DFT results

Task: estimate the HISS result for Cr on Hf's site in monoclinic HfO2 (P21/c) (net spin 2 μB at charge 0 and 3 μB at charge -1) (remark: such barriers missed their lab check, and real ones can be far lower).
Answer: classical capture barrier from the configuration-coordinate curves (electron capture at charge 0) 2.19 eV

Q: What does DD-r2SCAN give for the point defect Re_{Ga} in wurtzite GaN (M_tot = 2 μ_B at q = +2, M_tot = 1 μ_B at q = +1) (remark: from an extrapolated curve; such barriers missed their lab check, and real ones can be far lower)?
A: The classical capture barrier from the configuration-coordinate curves (electron capture at charge +2) is 0.36 eV.

Task: estimate the HSE06 result for the point defect Cr_{Si} in 4H-SiC (Si(k) site, total magnetization 3 μ_B (q = -1) and 4 μ_B (q = -2)) (remark: such barriers missed their lab check, and real ones can be far lower).
Answer: classical capture barrier from the configuration-coordinate curves (electron capture at charge -1) 0.03 eV and Marcus capture barrier (electron capture at charge -1) 0.03 eV

Task: estimate the DD-r2SCAN result for the point defect Cr_{Ga} in monoclinic Ga2O3 (on Ga bonded to 6 O at 2.00 Å on average, magnetization 1 μB per cell at charge +2 and 2 μB per cell at charge +1, not the lowest-energy form at charge +2) (remark: may be a broken-symmetry spin state; the carrier changes its orbital on the way; from an extrapolated curve; such barriers missed their lab check, and real ones can be far lower).
Answer: classical capture barrier from the configuration-coordinate curves (electron capture at charge +2) 1.33 eV

Q: What does r2SCAN give for As on Si's site next to interstitial C in diamond cubic Si (Fd-3m) (net spin 0 μB at charge +1 and 1 μB at charge 0, in a metastable form at charge 0) (remark: from an extrapolated curve; such barriers missed their lab check, and real ones can be far lower)?
A: The classical capture barrier from the configuration-coordinate curves (hole capture at charge 0) is 0.21 eV.

Q: What does HISS give for the V_{O}–As_{Si} pair in quartz (SiO2) (#154) (N↑ − N↓ equivalent to 1 μB at q = +2 and 0 μB at q = +1, higher-lying local minimum at q = +2) (remark: such barriers missed their lab check, and real ones can be far lower)?
A: The classical capture barrier from the configuration-coordinate curves (hole capture at charge +1) is 0.03 eV and the Marcus capture barrier (hole capture at charge +1) is 0.04 eV.

Q: What does DD-r2SCAN give for Zn on Ga's site next to interstitial H in InGaZnO4 (P2/m) (with its cations ordered, net spin 1 μB at charge +1 and 0 μB at charge 0) (remark: such barriers missed their lab check, and real ones can be far lower)?
A: The classical capture barrier from the configuration-coordinate curves (electron capture at charge +1) is 0.81 eV.

Q: What does HSE06 give for the point defect Ru_{Ga} in 3C-GaP (M_tot = 2 μ_B at q = -1, M_tot = 3 μ_B at q = -2) (remark: the spin is unsure; such barriers missed their lab check, and real ones can be far lower)?
A: The classical capture barrier from the configuration-coordinate curves (electron capture at charge -1) is 0.09 eV and the Marcus capture barrier (electron capture at charge -1) is 0.08 eV.

Q: What does HISS give for the point defect Sb_{Si} in beta-Si3N4 (#176) (M_tot = 1 μ_B at q = -2, M_tot = 0 μ_B at q = -3) (remark: it has rearranged away from the named sites; one vibration describes it poorly; such barriers missed their lab check, and real ones can be far lower)?
A: The classical capture barrier from the configuration-coordinate curves (electron capture at charge -2) is 0.06 eV and the Marcus capture barrier (electron capture at charge -2) is 0.06 eV.

Task: estimate the r2SCAN result for the point defect C_{i} in α-Al2O3 (#167) (M_tot = 1 μ_B at q = -1, M_tot = 0 μ_B at q = -2) (remark: such barriers missed their lab check, and real ones can be far lower).
Answer: classical capture barrier from the configuration-coordinate curves (electron capture at charge -1) 0.03 eV, Marcus capture barrier (electron capture at charge -1) 0.06 eV and Marcus capture barrier (hole capture at charge -2) 1.20 eV

Task: estimate the HSE06 result for the F_{i}–V_{Ge} pair in alpha-Ge (M_tot = 0 μ_B at q = +1, M_tot = 1 μ_B at q = 0) (remark: the carrier changes its orbital on the way; from an extrapolated curve; such barriers missed their lab check, and real ones can be far lower).
Answer: classical capture barrier from the configuration-coordinate curves (electron capture at charge +1) 0.61 eV

Q: What does r2SCAN give for a vacancy of O in HfZrO4 (Pc) (on the O site with 2 Hf + 2 Zr neighbours at a mean 2.19 Å, net spin 1 μB at charge +1 and 0 μB at charge 0, in a metastable form at charge +1) (remark: the host also self-traps holes; such barriers missed their lab check, and real ones can be far lower)?
A: The classical capture barrier from the configuration-coordinate curves (hole capture at charge 0) is 1.37 eV and the Marcus capture barrier (hole capture at charge 0) is 1.33 eV.

Task: estimate the DD-r2SCAN result for the point defect Tc_{Si} in zinc-blende SiGe (atomically ordered alloy, net magnetization 2 μB/cell (q = +1), 1 μB/cell (q = 0)) (remark: such barriers missed their lab check, and real ones can be far lower).
Answer: classical capture barrier from the configuration-coordinate curves (electron capture at charge +1) 2.44 eV, classical capture barrier from the configuration-coordinate curves (hole capture at charge 0) 0.00 eV and Marcus capture barrier (hole capture at charge 0) 0.00 eV

Task: estimate the DD-r2SCAN result for the point defect Mn_{La} in A-La2O3 (M_tot = 2 μ_B at q = +2, M_tot = 3 μ_B at q = +1) (remark: one charge is never the lowest (negative U); the host also self-traps holes; from an extrapolated curve; such barriers missed their lab check, and real ones can be far lower).
Answer: classical capture barrier from the configuration-coordinate curves (hole capture at charge +1) 0.02 eV